Simulation summary

## Ba<sub>2</sub>AuO<sub>3</sub> (space group Immm)
vdW-DF-cx results
volume per atom: 18.0 A^3/atom

## Sc<sub>2</sub>Se (space group P6<sub>3</sub>mc)
HSE06 results
density of states N(E) averaged over approximately E<sub>F</sub> ± 0.2 eV: 0.837 states/eV per atom

## Hf<sub>5</sub>TiS<sub>6</sub> (space group P-62m), +2% (0001) biaxial strain
PET-OMAD-S (machine-learned potential) results
remark: without LO-TO splitting
maximum zone-center phonon frequency (no LO-TO splitting): 359 cm-1

## MgPdGa (space group P-6m2)
BEEF-vdW results
E<sub>f</sub>: -0.53 eV per atom

## Hf<sub>2</sub>GeSb<sub>3</sub> (space group P-4m2)
rev-vdW-DF2 results
volume per atom: 22.3 A^3/atom

## AlB2-type NbB2 (space group P6/mmm), +1.6% biaxial strain in the (10-10) plane, other dimensions held
HSE06 results
wavenumber of the lowest-lying optical phonon at the Brillouin zone centre (negative if imaginary): 396.1 cm-1

## BaPt2Ni (space group R-3m)
PBEsol results
volume per atom: 22.5 A^3/atom

## Ti2Mo2S5Te3 (space group P3m1), +2.25% uniaxial strain along [1-100], other dimensions held
HSE12s results
density of states N(E) averaged over approximately E<sub>F</sub> ± 0.4 eV: 0.187 states/eV per atom

## FeCuO (space group P4/nmm)
PBEsol results
remark: not the ground state; without LO-TO splitting
maximum zone-center phonon frequency (no LO-TO splitting): 465 cm-1

## AgCuN<sub>2</sub> (space group C2/m)
AM05 results
density of states N(E) averaged over approximately E<sub>F</sub> ± 0.2 eV: 0.528 states/eV per atom
⟨v<sub>F</sub>⟩: 3.433 10⁵ m/s

## Ga<sub>6</sub>Se<sub>5</sub>S (space group P3m1), uniaxial strain ε = +1.6% along [1-100]
MGGAC results
calculated minimum direct band gap: 2.157 eV

## CdHg<sub>5</sub>Te<sub>6</sub> (space group P3m1), uniaxial strain ε = +1.6% along [0001]
r²SCAN results
volume per atom: 35.7 A^3/atom

## SrHOI (space group P6<sub>3</sub>mc), -1% (0001) biaxial strain
r²SCAN results
strain perpendicular to the (0001) plane: 0.491 %

## ordered Ba<sub>0.5</sub>Ca<sub>0.5</sub>ZnGe (space group P-3m1)
PBEsol results
wavenumber of the lowest-lying optical phonon at the Brillouin zone centre (negative if imaginary): 56.38 cm-1

## Ba3Sc2ZrO9 (space group P-3m1), +1.5% biaxial strain in the (11-20) plane
PBEsol results
remark: without LO-TO splitting
maximum zone-center phonon frequency (no LO-TO splitting): 691 cm-1

## Ti4Ir3PtGe4 (space group P-43m)
r²SCAN results
isotropic aggregate V<sub>P</sub>: 4.907 km s⁻¹
S-wave velocity of the polycrystalline material: 2.232 km s⁻¹
Debye temperature derived from elastic moduli: 289.0 K

## ordered Ta<sub>0.5</sub>Nb<sub>0.5</sub>N (space group Pmm2)
PBEsol results
G<sub>Hill</sub>: 259.8 GPa
polycrystalline Young's modulus (Hill): 624.7 GPa
ν<sub>H</sub>: 0.202
isotropic aggregate V<sub>P</sub>: 7.691 km s⁻¹
S-wave velocity of the polycrystalline material: 4.698 km s⁻¹

## LaCuGa2Al (space group Imm2)
BEEF-vdW results
calculated band gap: 0.00 eV

## Sc2SnSe5 (space group P-1)
TM results
remark: doubtful: it includes the strain energy of another functional's geometry
E<sub>f</sub>: -1.10 eV per atom

## Hg<sub>2</sub>ZnSeTe<sub>2</sub> (space group Imm2), uniaxial [100] strain of -3.6%, laterally clamped
r²SCAN results
mean NN distance: 2.640 angstrom
minimum first-shell distance around Se: 2.484 angstrom
d<sub>max</sub> from Se to its first coordination shell: 2.674 angstrom

## Nb<sub>2</sub>W<sub>3</sub>Co<sub>4</sub> (space group P-3m1)
SevenNet-0 (machine-learned potential) results
remark: without LO-TO splitting
maximum zone-center phonon frequency (no LO-TO splitting): 248 cm-1

## CdHg3Sn4S4 (space group Cm)
r²SCAN results
remark: doubtful: it includes the strain energy of another functional's geometry
E<sub>f</sub>: -0.23 eV per atom

## ordered Mg<sub>0.5</sub>Cd<sub>0.5</sub>Se (space group P-4m2), -3.6% (001) biaxial strain
HSE06 results
calculated minimum direct band gap: 2.449 eV

## Cu3Y3SeS5 (space group P31m)
PBEsol results
remark: without LO-TO splitting
maximum zone-center phonon frequency (no LO-TO splitting): 339 cm-1

## Fr<sub>2</sub>CuAgS<sub>3</sub>O (space group Cm)
PBEsol results
G<sub>Hill</sub>: 3.79 GPa
polycrystalline Young's modulus (Hill): 10.60 GPa
highest Γ-point phonon frequency of the simulation cell: 535.6 cm-1
ν<sub>H</sub>: 0.397
isotropic aggregate V<sub>P</sub>: 2.204 km s⁻¹
S-wave velocity of the polycrystalline material: 0.912 km s⁻¹

## MgO<sub>2</sub> (space group Pa-3)
SCAN results
remark: doubtful: it includes the strain energy of another functional's geometry
E<sub>f</sub>: -1.99 eV per atom
lab value: formation enthalpy = -148.9 kcal/mol (298 K)

## NbRe<sub>3</sub> (space group P4<sub>2</sub>/mmc)
PBEsol results
volume per atom: 15.3 A^3/atom

## ordered Cd<sub>0.4</sub>Hg<sub>0.6</sub>Te (space group R3m)
r²SCAN results
volume per atom: 35.4 A^3/atom

## TaNbTiSnS<sub>8</sub> (space group P-1)
HSE06+D3(BJ) results
volume per atom: 19.4 A^3/atom

## ordered Sr<sub>0.5</sub>Ca<sub>1.5</sub>Ga (space group P4mm)
PBEsol+SOC results
remark: doubtful
density of states N(E) averaged over approximately E<sub>F</sub> ± 0.2 eV: 0.747 states/eV per atom

## YZnPO (space group R-3m), [1-100], [11-20] shear strain component = +2.25%
optB88-vdW results
calculated band gap: 1.12 eV

## MoCu<sub>3</sub>Al<sub>2</sub> (space group P4/mmm)
r²SCAN results
density of states N(E) averaged over approximately E<sub>F</sub> ± 0.2 eV: 0.175 states/eV per atom